First-principles data

formula & symmetry & functional & volume [Å³/atom] \\
\hline
tetragonal In1 Pb5 Te4 & #139 & r2SCAN+rVV10 & 33.3 \\